With r²SCAN, we obtain for the (V_As + H_i) complex in aluminum arsenide AlAs (charge -1, Cs symmetry, local vibrational mode: the 3rd highest of 5, a bend or wag of H across its bonds to Al and Al) a harmonic vibrational wavenumber of 515 cm-1 and a harmonic vibrational frequency (64-site supercell, single k-point) of 505 cm-1. Calculations on the (Al_Ge + N_Ge) complex in Ge (at the measured lattice, charge 0, C3v symmetry, local vibrational mode: the 3rd highest of 4, shared by the defect's N and Al, 2-fold degenerate) with PBEsol yield a harmonic vibrational frequency (64-site supercell, single k-point) of 323 cm-1. Calculations on the (N_S + Nb_W) complex in 2H-WS2 (space group #194) (2H polytype, at the measured lattice, charge 0, Cs symmetry, local vibrational mode: the 2nd highest of 5) with RPBE yield a harmonic vibrational wavenumber of 577 cm-1. With PBEsol, we obtain for the band of the bend of OH bonded to two Hf (mixed with the antisymmetric Hf-O stretch of O bonded to two Hf; the 4th highest in wavenumber of 4 such; one mode per cell) at the reacting site after the step O-H* + Hf(OMe)4 → O-Hf(OMe)3* + MeOH on hydroxylated monoclinic HfO2(-111), with 2.3 terminal OH and 2.3 bridging OH per nm² (1.3 nm² cell) (remark: such values missed their lab check in r2SCAN+rVV10; the product may have lower forms) an ω_harm of 818 cm-1. With rev-vdW-DF2, we obtain for the band of the rock of CH3 bonded to C (the highest in wavenumber of 5 such; 2 modes per cell) at the reacting site after the step O-SiMe3* + [AlMe2(OiPr)]2 → O-Al2Me3(OiPr)2* + SiMe4 (earlier: SiMe3(NMe2) binds at O-H and loses NMe2 as HNMe2) on OH-terminated α-cristobalite SiO2(101) with 4.9 single Si-OH groups per nm² (A_cell = 1.6 nm²) (remark: such values missed their lab check in r2SCAN+rVV10; the product may have lower forms) an intensity-weighted centroid of the harmonic frequencies of 1160 cm-1. Calculations on the band of the bend of CH bonded to two C and Ru (mixed with the C-C stretch of CH bonded to two C and Ru; the 3rd highest in wavenumber of 6 such; 2 modes per cell) at the reacting site after the step RuCp2 → Ru(C5H5)* + C5H5* on bare W(110) (1.1 nm² cell) with PBEsol (remark: such values missed their lab check in r2SCAN+rVV10; the product may have lower forms) yield an intensity-weighted centroid of the harmonic frequencies of 1035 cm-1. With rev-vdW-DF2, we obtain for the band of the bend of OH bonded to Ga and In (the higher in wavenumber of 2 such; one mode per cell) at the reacting site before the step O-AlCl2* + H2O → O-AlCl(OH)* + HCl (earlier: AlCl3 monomer binds at O-H and loses Cl as HCl) on amorphous InGaZnO4 with 6.9 OH per nm² (1.2 nm² cell) (remark: such values missed their lab check in r2SCAN+rVV10; one small patch, and a learned potential made the glass) an ω_harm of 1073 cm-1. With PBEsol, we obtain for the band of the rock of CH3 bonded to Si (mixed with the antisymmetric Si-C stretch of CH3 bonded to Si; the 2nd highest in wavenumber of 3 such; 2 modes per cell) at the reacting site after the step O-H* + SiMe3(NMe2) → O-SiMe3* + HNMe2 on GaAs(110), with one OH on each top Ga and one H on each top As (1.4 nm² cell) (remark: the product may have lower forms) an intensity-weighted centroid of the harmonic frequencies of 727 cm-1. With PBEsol, we obtain for the band of the bend of CH bonded to two C and Ru (the 4th highest in wavenumber of 4 such; 5 modes per cell) at the reacting site after the step N-H* + RuCp2 → N-Ru(C5H5)* + CpH on β-Si3N4(0001) with surface densities of 6.0 nm⁻² for NH2 and 6.0 nm⁻² for NH (A_cell = 1.5 nm²) (remark: such values missed their lab check in r2SCAN+rVV10; the product may have lower forms) an intensity-weighted centroid of the harmonic frequencies of 827 cm-1. Calculations on the band of the antisymmetric deformation of CH3 bonded to Si (the lower in wavenumber of 2 such; 5 modes per cell) at the reacting site after the step SiMe3Cl → SiMe3* + Cl* on bare α-Al2O3(0001) (1.4 nm² cell) with rev-vdW-DF2 (remark: such values missed their lab check in r2SCAN+rVV10; other bonds also changed, which the equation doesn't show; the product may have lower forms) yield an intensity-weighted centroid of the harmonic frequencies of 1395 cm-1. Calculations on the band of the bend of OH bonded to two Ir (2 modes per cell) at the reacting site after the step H2O → OH* + H* (H2O dissociates at a bond to H) on bare Ir(111) (1.0 nm² cell) with rev-vdW-DF2 (remark: such values missed their lab check in r2SCAN+rVV10; the product may have lower forms) yield an intensity-weighted centroid of the harmonic frequencies of 741 cm-1. Calculations on the (Hf_Y + O_i) complex in C-type Y2O3 (charge -1, C1 symmetry, local vibrational mode: the 2nd highest of 3) with HSE06 at r²SCAN's lattice (remark: its lab check passed, but had no case like this; may lie within the host's longitudinal optical band) yield a harmonic vibrational wavenumber of 638 cm-1. Calculations on the band of the Si-H stretch of SiH bonded to three Si (one mode per cell) at the reacting site after the step AsH3(g) → AsH2* + H* (at an adatom and the nearest rest atom (bare Si and bare Si)) on adsorbate-free Si(111)-2×2 surface with adatoms (A_cell = 1.5 nm²) with r²SCAN+rVV10 (remark: the product may have lower forms) yield an ω_harm of 2151 cm-1, an anharmonic vibrational frequency in the Morse approximation of 2071 cm-1 and a harmonic wavenumber after deuteration (H → D) of 1547 cm-1. With r²SCAN, we obtain for the (V_La + H_i) complex in hexagonal La2O3 (charge -2, C1 but nearly Cs symmetry, local vibrational mode: the highest of 3, mainly a stretch of O-H) a harmonic vibrational wavenumber of 3727 cm-1, a harmonic frequency with the defect's H replaced by D of 2713 cm-1 and a harmonic LVM frequency with one ¹⁶O located 0.97 Å from the defect H replaced by ¹⁸O of 3715 cm-1. With RPBE at r²SCAN's lattice, we obtain for the (N_O + Ta_Hf) complex in ordered Hf0.5Zr0.5O2 (space group #7) (polar orthorhombic phase, Hf and Zr in alternate (001) planes, charge +2, at a 3-fold site of O, C1 symmetry, local vibrational mode: the only one) (remark: its lab check passed, but had no case like this; may lie within the host's longitudinal optical band) a harmonic vibrational wavenumber of 795 cm-1. With PBEsol at r²SCAN's lattice, we obtain for the (N_i + N_i) complex in gallium nitride GaN (charge 0, C1 symmetry, local vibrational mode: the 3rd highest of 7 found about its light atoms) a harmonic vibrational wavenumber of 969 cm-1.